First-principles data

HSE06 predicts that an O vacancy defect near the interface of an amorphous Al2O3 film with a β-Ga2O3(-201) substrate (1.9 Å into the amorphous Al2O3 from interface 2, at a site bonded to 3 Al) (remark: one site in one model; a metastable level; this method missed its lab check; includes rebonding) has a vertical level above valence band of β-Ga2O3 (charge 0 to +1) of 2.15 eV, an E(q = +1, geometry of q = 0) − E(q = +1, relaxed geometry) of 1.82 eV and a mass-weighted atomic displacement on charge capture or emission, ΔQ (+1/0) of 8.6 amu^½ Å.